compound & space group & functional & remark & result \\
\hline
Ni3Zn2Ge & Cmmm & r2SCAN & metallic, and in good metals electrons carry most of the heat & B/G 3.97; longitudinal sound velocity 5.01 km s⁻¹; sound velocity vT (shear mode) 2.18 km s⁻¹; average speed of sound 2.46 km s⁻¹; θD 322 K; minimum phonon thermal conductivity 1.0 W/(m·K) \\
CdMn2SnCl8 & P2/m & r2SCAN+U+rVV10 shifted to the HSE06 gap & - & refractive index n at 12° from [100] (λ = 589 nm) 2.02; refractive index n for 589 nm light polarised at 11° to the c axis 2.03; refractive index n along [010] at λ = 589 nm 2.03 \\
BaRh3Ga2 & P6/mmm, no. 191 & r2SCAN & - & unscreened Drude plasma frequency ħω_p 5.22 eV; minimum unscreened plasma energy over polarizations 3.58 eV; first (lowest) plasmon energy 11.81 eV; localised surface plasmon Q factor (−ε1/ε2) for 633 nm light 0.32; solar-weighted absorptance of an optically thick sample 39 %; fraction of daylight transmitted by a 10-nm-thick film 36 % \\
C15H20ClNO3 & P-1, no. 2 & r2SCAN+rVV10 & - & volume 8.4 Å³ per atom \\
Sc6GeP2Te3 & C2/m & r2SCAN & - & per-atom electron population of the occupied P(3p) states 4.1; centroid of the occupied P 3p PDOS (EF = 0) -3.47 eV; per-atom electron population of the occupied Te(5s) states 1.7; centroid of the occupied Te 5s PDOS (EF = 0) -12.21 eV; per-atom electron population of the occupied Te(5p) states 4.7; centroid of the occupied Te 5p PDOS (EF = 0) -3.82 eV \\
BGGSe & C2/c, no. 15 & r2SCAN+rVV10 shifted to the HSE06 gap & - & zero-frequency electronic refractive index 2.45; high-frequency dielectric constant ε∞ 5.99; n at 589 nm 2.66; Δn (long-wavelength limit) 0.151; birefringence (λ = 589 nm) 0.182; threshold energy for direct absorption of 1 per micrometer 2.47 eV \\
Ti5Mn4 & P-3m1, no. 164 & r2SCAN & - & d ln μ/d ln V of the magnetic moment μ 2.80; hydrostatic bulk modulus 79.1 GPa \\
Zr4AlGe7 & I-4m2, no. 119 & r2SCAN & - & ΔHf -0.64 eV/atom \\